DFT results

1. clean Cu(111) surface, reaction Hf(NMe2)4 → C8H23HfN4* + H* (by C-H scission; Hf(NMe2)4 = tetrakis(dimethylamido)hafnium) at a full inhibitor layer of butyl(dimethylamino)dimethylsilane (bound by SiMe2(nBu)(NMe2) → SiC8H20N* + ½ H2; 1.3 per nm²), 1.48 nm² cell: r2SCAN+rVV10 Bader charge of the reacting Cu atom at the transition state 0.08 e, Bader charge of the reacting C atom at the transition state 0.54 e, Bader charge of the reacting H atom at the transition state -0.26 e